Calculated properties

## gaseous SiCl(OCH3)2(CH2CH2CH3)
ωB97X-D3(BJ) results
molecular dipole moment: 1.16 D

## alpha-quartz silica (P3221), Al-F pair (Al_Si–F_i), total spin moment of 1 μB in the +1 charge state and 0 μB in the 0 charge state
DD-r²SCAN results
remark: the same atoms are lower as another defect; the carrier changes its orbital on the way; from an extrapolated curve; such barriers missed their lab check, and real ones can be far lower
classical h⁺ capture barrier (CCD curve crossing, q_initial = 0): 0.01 eV

## bare In0.5Ga0.5As(110), surface Ga atom (bonded to 3 As, and to C of the adsorbate; 0.2 Å below the adsorbate-free surface's top heavy atom) beside reacted GaMe3 (split into C2H6Ga (on As) and CH3 (on Ga)), coverage 0.69 per nm²
r²SCAN ΔSCF on r²SCAN+rVV10 geometries results
remark: its lab check passed, but had no case like this; the alloy is an ordered stand-in; other products may be lower
Ga 2p3/2 core-level shift with respect to the substrate line: -0.43 eV
Ga 2p3/2 BE shift from the substrate line (initial-state part only): -0.67 eV
final-state term of ΔEB(Ga 2p3/2) relative to the substrate peak: 0.24 eV

## NbSi2 (P6222), Cr migration by the vacancy mechanism, on Nb's site, paired with a vacancy of Nb
optB86b-vdW on r²SCAN geometries results
remark: not checked against measurements
binding energy of the solute–vacancy pair (positive values mean binding): 0.27 eV

## beta-gallium oxide (C2/m), C-Ca pair (CO–CaGa), charge 0, spin 1/2, on the O site with 3 Ga at a mean 1.91 Å and the Ga site with 6 O at a mean 2.00 Å, about C1 symmetry, nucleus: Ga with 6 O at 1.90 to 2.08 Å, 4.45 Å from the atom with the most spin
r²SCAN on HSE06 geometries results
remark: the isotropic part lacks core polarization; in a test radical the isotropic part was over 25% off the all-electron value
⁶⁹Ga isotropic hyperfine coupling: 25.6 MHz
⁶⁹Ga anisotropic hyperfine parameter b (A∥ = a + 2b): 1.44 MHz

## low-density a-InGaZnO4 (ρ = 4.75 g/cm³), In atom (neighbours O at 2.09, 2.10, 2.14, 2.21 and 2.22 Å; nearest metal Ga at 2.99 Å; 3.76 Å from the defect) at an O vacancy with one H 3.1 Å away (charge 0; as H on metal; the missing O was bonded to 1 In, 1 Ga and 1 Zn; the metals nearest to the vacant site are In at 1.7 Å, Zn at 2.2 Å, Zn at 3.2 Å, In at 3.4 Å and Ga at 3.4 Å)
HSE06 on r²SCAN geometries results
remark: a learned potential made the glass; this form is never the stable one in HSE06
Ns↑ − Ns↓ in the atom's PAW sphere: 0.004 electrons
p spin population ρp inside the atom's PAW sphere: 0.002 electrons
spin-up minus spin-down d occupation in the atom's PAW sphere: 0.000 electrons

## Si2H6(ads) → SiH3SiH2(ads) + H(ads) on MoSi2(112) (tetragonal, Si termination, Cl precoverage 4.8 nm⁻²), slab area 1.24 × 10⁻¹⁴ cm² per cell
harmonic transition-state theory on r²SCAN+rVV10//rev-vdW-DF2 results
remark: the same calculation in rev-vdW-DF2 missed its lab check on clean surfaces' barriers; the surface itself rearranges; the layer rearranges into a higher form than its reference, and a lower one may exist; only an estimate, as no saddle converged
log10 of the rate constant of the forward reaction in s⁻¹ at 200 °C: 9.4
log10 of the rate constant of the forward reaction in s⁻¹ at 300 °C: 9.8
log10 of the rate constant of the forward reaction in s⁻¹ at 400 °C: 10.1
base-10 logarithm of the per-site reverse rate constant in s⁻¹ at 300 °C and unit coverages: 5.2

## the gas-phase protolysis SiH3N(CH3)2 + H2O2 → SiH3OOH + HN(CH3)2
ωB97M-V//ωB97X-D3(BJ) results
Eckart tunnelling factor κ at 100 °C for the highest TS: 1.9
Eckart tunnelling factor κ at 200 °C for the highest TS: 1.5
Eckart tunnelling factor κ at 300 °C for the highest TS: 1.3
Eckart tunnelling factor κ at 400 °C for the highest TS: 1.2

## cyclo[C(CH3)(SiCl3)CHCHCHCH]* → (MeCp)* + SiCl3* on the Si-terminated HfSi(210) surface (axes b < c < a)
rev-vdW-DF2 results
remark: not checked against measurements
ΔE_rxn (species adsorbed separately): -2.25 eV

## ordered Hf0.5Zr0.5O2 (Pc), Al-N pair (AlZr–NO), polar orthorhombic phase, Hf and Zr in alternate (001) planes, charge +1, spin 1/2, on the O site with 1 Hf and 2 Zr at a mean 2.11 Å, about C1 symmetry, nucleus: O with 2 Hf at 2.03 to 2.13 Å and 1 Zr at 2.11 Å, 2.61 Å from the atom with the most spin
HSE06 results
isotropic ¹⁷O hyperfine constant A_iso: -8.32 MHz
¹⁷O anisotropic hfi parameter (A∥ − a)/2: -4.79 MHz
¹⁷O CQ: 1.70 MHz
asymmetry parameter of the electric-field-gradient (EFG) tensor: 0.20
site spin magnetisation (Voronoi-cell integration): 0.027 electrons
Ns↑ − Ns↓ in the atom's PAW sphere: 0.001 electrons

## aluminum nitride, Ge-Ti pair (GeAl–TiAl), charge-state-specific ground-state geometry
HSE06 results
remark: the pair may not be bound; not checked against measurements
algebraically smallest eigenvalue of Pij, the elastic dipole tensor, in the +2 charge state with EF at the valence-band edge (positive if the crystal expands): -1.3 eV
second-largest principal value of the elastic dipole tensor Pij at q = +2 with the Fermi level at the valence band edge (positive sign for expansion): -0.3 eV
elastic dipole tensor, max. principal value (q = +2, EF at VBM, > 0 for expansion): 14.5 eV

## antimony telluride, primary knock-on tellurium atom, tetradymite, 140-atom cell, T = 0 K, lattice relaxed with r2SCAN+rVV10, knock-on atom with 3 Sb neighbours, direction about 3° from pointing straight away from one of them, 86° from pointing straight at a bonded neighbour, 122° to the c axis, 1.2 Å miss distance from the Te atom 3.7 Å ahead, one MD trajectory, recoil energy 11.9 eV
HSE06 on r²SCAN geometries results
remark: not checked against measurements
trajectory's peak potential energy above that of the defect-free crystal: 8.65 eV

## fluorinated monoclinic HfO2(-111) with a surface F density of 18.3 × 10¹⁴ cm⁻², surface Hf atom (bonded to 4 F and 4 O; 2.2 Å below the adsorbate-free surface's top heavy atom) beside intact adsorbed XeF2, at a coverage of 0.76/nm²
PBEsol ΔSCF on r²SCAN+rVV10 geometries results
remark: its lab check passed, but had no case like this; the surface is metastable, as it has a lower form; a bond of the surface opens; less sure for a transition metal in a compound
Hf 4f7/2 core-level shift with respect to the substrate line: 0.93 eV

## Ni on the Si site at the (112)[1-10] symmetric tilt grain boundary in C11b WSi2, area per solute atom of 0.82 nm²
RPBE results
remark: not checked against measurements; the solute relaxes over 1 Å off that site
E_seg,min (from a substitutional site in bulk WSi2, negative if bound): -0.81 eV

## gas-phase protolysis MoH2(EtCp)2 + N2H4 → MoH2(NH2NH)(EtCp) + EtCpH, EtCpH: 1-ethylcyclopentadiene
transition-state theory with Eckart tunneling on ωB97M-V//ωB97X-D3(BJ) results
remark: this method missed its lab check on rates
log10 of the per-collision reaction probability at 100 °C in the high-pressure limit: -28.3
log10 of the per-collision reaction probability at 200 °C in the high-pressure limit: -23.6
log10 of the per-collision reaction probability at 300 °C in the high-pressure limit: -20.6
log10 of the per-collision reaction probability at 400 °C in the high-pressure limit: -18.4

## a single Co adatom on Al(111) under 1.5% of biaxial compression
RPBE results
remark: the same calculation in r2SCAN+rVV10 missed its lab check on metal adatoms; the adatom is metastable, as it's lower once it enters or rearranges the surface; functionals disagree on its spin
adsorption energy relative to the free atom (negative = bound): -2.983 eV

## loss of one H atom from adsorbed CH3C(C)C(CH)CH3 to the Al/Ru-terminated RuAl(110) surface, leaving CH3C(C)C(C)CH3* and H*
rev-vdW-DF2 results
remark: not checked against measurements
ΔE_rxn (species adsorbed separately): -0.33 eV

## Hf_Si near the HfO2/Si(001) interface, 0.4 Å into the amorphous HfO2 from interface 2, the lower (001) face of Si against HfO2, at a site bonded to 2 O + 2 Si, Fermi level at the VBM of Si, against hcp Hf and Si
r2SCAN results
remark: one site in one model; includes a wider rearrangement of the stack; not checked against measurements
defect formation energy in charge state +1: -0.79 eV
defect formation energy in charge state 0: -0.58 eV
defect formation energy in charge state -1: 0.84 eV

## a-In–Ga–Zn–O with cation ratio In:Ga:Zn = 1:2:1, In atom (bonded to 6 O; 3.38 Å from the defect) at an O vacancy (charge +2; the missing O was bonded to 1 In, 1 Ga and 1 Zn; nearest metals Ga at 1.9 Å, Zn at 2.1 Å, In at 3.0 Å, In at 3.1 Å and In at 3.4 Å)
LAK on r²SCAN geometries results
remark: such values missed their lab check, which had only other elements; a learned potential made the glass; the structure isn't a minimum in HSE06; includes a lasting rearrangement of the glass
¹¹⁵In C_Q: 253 MHz

## an extra Ni atom in amorphous La2O3, Fermi level at mid-gap
DD-PBE0 on r²SCAN geometries results
remark: not checked against measurements; a learned potential made the glass
preferred charge state: 2 e

## Cu(acac) + Si2H6 → Cu(SiH3)2(acac) (oxidative addition, gas phase), acac: acetylacetonate
ωB97M-V//ωB97X-D3(BJ) results
remark: this method missed its lab check on transition metals' reaction enthalpies; the bond is only partly broken in the product
enthalpy change of the reaction at 298 K: -82.0 kJ/mol
reaction Gibbs energy ΔrG at 100 °C and 1 bar: -23.1 kJ/mol
reaction Gibbs energy ΔrG at 200 °C and 1 bar: -6.5 kJ/mol
reaction Gibbs energy ΔrG at 300 °C and 1 bar: 10.0 kJ/mol
reaction Gibbs energy ΔrG at 400 °C and 1 bar: 26.5 kJ/mol

## ligand-transfer intermediate in the gas-phase reaction WOF4 + Ga(CH3)3 → WO(CH3)F3 + Ga(CH3)2F, singlet state, off-pathway, with both old and new bonds present
PBE0-D3(BJ)//ωB97X-D3(BJ) results
remark: not checked against measurements
298 K enthalpy referenced to the isolated reactants: -29.1 kJ/mol

## gaseous InH(NH3), name: amminehydridoindium
G0W0@ωB97X-D3(BJ)//ωB97X-D3(BJ) results
remark: not checked against measurements
electron binding energy of occupied level 2, numbered downward from the highest with degenerate levels taken together: 10.6 eV
electron binding energy of occupied level 3, numbered downward from the highest with degenerate levels taken together: 13.1 eV
electron binding energy of occupied level 4, numbered downward from the highest with degenerate levels taken together: 17.6 eV
electron binding energy of occupied level 5, numbered downward from the highest with degenerate levels taken together: 23.3 eV
electron binding energy of occupied level 6, numbered downward from the highest with degenerate levels taken together: 28.6 eV

## purple plague (Fm-3m), interstitial Ar (Ar_i) diffusion, via a kick-out step in which Ar replaces a lattice Al atom
RPBE on rescaled r²SCAN geometries results
remark: not checked against measurements
3D migration energy barrier Em without zero-point correction: 0.31 eV
migration energy Em for three-dimensional diffusion including r2SCAN ZPE: 0.30 eV

## hydroxylated (111)-oriented MgO slab with 13.1 bridged OH groups per nm², O atom (bonded to Mo; accepting an H bond from O; one of 2 alike) of intact adsorbed MoO2Cl2, at a coverage of 1.09/nm²
r²SCAN ΔSCF on r²SCAN+rVV10 geometries results
remark: its lab check passed, but had no case like this; a bond of the surface opens; less sure, as electrons probably drifted into a level that the hole pulls down
BE(O 1s) relative to E_vac of the surface prior to adsorption (single-line experimental calibration): 534.30 eV
O 1s core-level shift with respect to the substrate line: 2.07 eV
final-state term of ΔEB(O 1s) relative to the substrate peak: -1.13 eV

## Si_2Ge≡Ge• dangling bond with added O, near the SiO2/relaxed Si0.5Ge0.5(001) interface, 0.9 angstroms inside the Si0.5Ge0.5 from interface 1
r2SCAN results
remark: one site in one model; one charge is only metastable; a lower structure may be missing; the passivant also bonds to other atoms; its rebonding leaves an atom further out short of a bond; the same calculation in HSE06 missed its lab check
Fermi level position above the Si0.5Ge0.5 VBM where the stable charge state changes between +1 and 0: -0.17 eV

## gallium arsenide, O-Si pair (OAs–SiGa), charge +1, spin 1/2, about C1 symmetry, nucleus: O with 1 Si at 1.62 Å and 1 Ga at 1.98 Å, part of the defect, 3.08 Å from the atom with the most spin
r²SCAN on HSE06 geometries results
remark: this charge is never the stable one
¹⁷O CQ: -5.60 MHz
site spin magnetisation (Voronoi-cell integration): 0.072 electrons

## Ir(111), with a quarter layer of O in fcc hollows (2×2), Br atom (bonded to Ir of the surface) of adsorbed atomic Br, coverage 0.98 per nm²
PBEsol ΔSCF on r²SCAN+rVV10 geometries results
remark: not checked against measurements
BE(Br 3d5/2) + Φ(adsorbate-free surface) − BE(Br 3d5/2, Br bonded to H in HBr gas): -4.11 eV

## As substituting for In near the interface of HfO2 with In-terminated InAs(001), 6.7 Å into the InAs from interface 2, the lower cation-terminated (001) face of InAs against HfO2, at a site bonded to 4 As
r2SCAN results
remark: one site in one model; shallow levels aren't counted
charge state with the lowest formation energy at every Fermi level in the InAs gap: 2 e

## a-In–Ga–Zn–O with cation ratio In:Ga:Zn = 3:2:1, Zn atom (bonded to 4 O; to 5 O without the defect; 2.21 Å from the defect) at an O vacancy (charge 0; the missing O was bonded to 1 In, 1 Ga and 2 Zn; nearest metals In at 1.7 Å, Zn at 1.9 Å, Zn at 2.2 Å, Ga at 2.6 Å and In at 3.6 Å)
HSE06 on r²SCAN geometries results
remark: such values missed their lab check; a learned potential made the glass; includes a lasting rearrangement of the glass
⁶⁷Zn NQCC (C_Q): 13.2 MHz

## CH3CH2I* → C2H5* + I* on Ru(0001) precovered with 2.0 CH2CHCHCH2/nm², slab area 1.02 × 10⁻¹⁴ cm² per cell
harmonic transition-state theory on rev-vdW-DF2 results
remark: this method missed its lab check on clean surfaces' barriers; the barrier may be too low, as DFT didn't follow the whole path
log10 of the rate constant of the forward reaction in s⁻¹ at 200 °C: 11.7
log10 of the rate constant of the forward reaction in s⁻¹ at 300 °C: 12.0
log10 of the rate constant of the forward reaction in s⁻¹ at 400 °C: 12.3
base-10 logarithm of the per-site reverse rate constant in s⁻¹ at 300 °C and unit coverages: -2.3

## second transition state in the aqueous cleavage of the Si-F bond of Si(OH)3-F by water, 1 further explicit water, in pure water, associative path; at this point: Si-F breaks and 2 H transfers
ωB97M-V/SMD//B3LYP-D4 results
WBI of the Si–F bond to the leaving group: 0.29
IAO net charge q(Si) of the central atom: 1.92 e
IAO charge q(F) of the leaving atom: -0.62 e